Computed values

formula & symmetry & case & method & ionisation energy [eV] & experiment \\
\hline
trigonal CdPbSeTe (11-20) & P3m1 & 4.6 Å thick film & PBE & 5.02 & - \\
monoclinic SnPbSi3CGe4 (010) & Cm & 3.9 Å thick film & PW91 & 4.82 & - \\
diamond (C) & - & (110) surface, 11.4 Å layer with hydrogen surface passivation & PBEsol & 3.06 & - \\
monoclinic ordered Sc0.6Al0.4N (100) & C2/m & 8.8 Å thick film & PBE & 3.69 & - \\
3R-GaSe & - & 2D slab, layer count 1 & r²SCAN+D3(BJ) & 6.15 & GaSe (phase not stated): ionisation energy 5.4 eV \\
w-BN & P63mc & (10-10) surface, 6.6 Å film & revPBE & 5.76 & - \\
trigonal AlBN2 (11-20) & P3m1 & 10.0 Å thick film & r2SCAN & 5.18 & - \\
KCl & - & film with its surfaces parallel to the (110) planes, approximately 8 Å thick & PBE & 5.53 & - \\
cubic NaAsF6 (001) & Fm-3m & 8.1 Å thick film & PBEsol & 9.84 & - \\
tetragonal ordered PbS0.5Se0.5 (110) & P4mm & 18.4 Å thick film & LDA & 4.82 & - \\
rhombohedral AlBAs2 (11-20) & R3m & 16.7 Å thick film & LDA & 4.87 & - \\
rhombohedral InGaS3 (11-20) & R3c & 6.4 Å thick film & r2SCAN & 6.50 & - \\
cubic BaF2 & Fm-3m & (111) surface, 10.8 Å film & PBE & 7.24 & - \\
hexagonal La2O3 (0001) & P-3m1 & 12.1 Å thick film & HSE06@PBE & 6.59 & - \\
orthorhombic Sc2AlN3 (001) & Immm & 13.9 Å thick film & PBE & 3.41 & - \\
InN & - & film with its surfaces parallel to the (11-20) planes, ≈7 Å thick, In → Al substitution at the outermost In sites & r2SCAN & 5.70 & - \\